Calculated properties

r²SCAN predicts that a Sb_Ti center in silver titanium telluride (Ag₄TiTe₄) (space group #121) (site fraction 1/4) has a substitution energy of 3.48 eV.

LDA gives O substituting for Cl (1-fold site) in PtTeCl2 (space group P21/m) (1 in 16) (remark: doubtful: the moment doesn't fit the electron count, so bands are partly filled on this k-mesh) a total spin moment per cell of 0.833 μB and a largest atomic spin magnetic moment of 0.166 μB.